Computed values

* AgGaS2 (Pna21): r2SCAN shifted to the HSE06 gap a-axis refractive index at 589 nm 2.56, n (E ∥ b, λ = 589 nm) 2.57, refractive index along the c axis at 589 nm 2.60 [lab value: AgGaS2 (I-42d): refractive index 2.45 (single crystal, at 1060 nm, in the basal plane, 293 K), refractive index 2.62 (single crystal, at 530 nm, along c, 293 K)]
* Li3V(HPO4)(PO4)(OH) (C2/m): r2SCAN+U shifted to the HSE06 gap principal index of refraction at λ = 589 nm with vibration direction 25° from c 1.63, n (E ∥ b, λ = 589 nm) 1.65, 589 nm refractive index along an indicatrix axis inclined at 21° to a 1.67
* AgGaAt4 (I-4): r2SCAN shifted to the HSE06 gap + SOC refractive index for 589 nm light polarised normal to the c axis 2.86, refractive index along the c axis at 589 nm 2.93
* RbCuThSe3 (Cmcm): r2SCAN+rVV10 shifted to the HSE06 gap a-axis refractive index at 589 nm 2.66, n (E ∥ b, λ = 589 nm) 2.39, refractive index along the c axis at 589 nm 2.68
* Rb3PrAc2S6 (C2/m): r2SCAN+rVV10 shifted to the HSE06 gap principal index of refraction at λ = 589 nm with vibration direction 33° from c 2.10, n (E ∥ b, λ = 589 nm) 2.22, 589 nm refractive index along an indicatrix axis inclined at 50° to a 2.22
* Tl2TeS8 (P-1): r2SCAN+rVV10 shifted to the HSE06 gap RI at 589 nm (vibration direction 31° from b) 2.67, 589 nm refractive index along an indicatrix axis inclined at 55° to a 3.33, 589 nm refractive index along an indicatrix axis inclined at 35° to a 3.63
* Sn2WO5 (P21/c): r2SCAN+rVV10 shifted to the HSE06 gap n (E ∥ b, λ = 589 nm) 2.34, 589 nm refractive index along an indicatrix axis inclined at 12° to a 2.48, principal index of refraction at λ = 589 nm with vibration direction 37° from c 2.63
* BaSr2Te3 (P-3m1): r2SCAN+rVV10 shifted to the HSE06 gap refractive index for 589 nm light polarised normal to the c axis 2.50, refractive index along the c axis at 589 nm 2.51
* Na2Er2B2TeO10 (P21/c): r2SCAN shifted to the HSE06 gap principal index of refraction at λ = 589 nm with vibration direction 7° from c 1.76, n (E ∥ b, λ = 589 nm) 1.77, refractive index n for 589 nm light polarised nearly normal to the b–c plane 1.78
* NaPb2IO6 (P21/c): r2SCAN shifted to the HSE06 gap + SOC refractive index n for 589 nm light polarised nearly normal to the b–c plane 2.20, principal index of refraction at λ = 589 nm with vibration direction 3° from c 2.21, n (E ∥ b, λ = 589 nm) 2.24
* MgHg2F6 (P42/mnm): r2SCAN shifted to the HSE06 gap refractive index for 589 nm light polarised normal to the c axis 1.62, refractive index along the c axis at 589 nm 1.65
* CsCuAuBr6 (P1): r2SCAN+rVV10 shifted to the HSE06 gap principal index of refraction at λ = 589 nm with vibration direction 48° from c 2.01, RI at 589 nm (vibration direction 45° from b) 2.73, principal index of refraction at λ = 589 nm with vibration direction 47° from c 3.43